DFT-r2SCAN gives IrBa2O6 (space group Fm-3m, #225) a calculated VBM–CBM gap of 0.00 eV.
DD-RSH-CAM with spin-orbit coupling gives Al2HgF6 (space group Fd-3m, #227) a calculated VBM–CBM gap of 6.21 eV.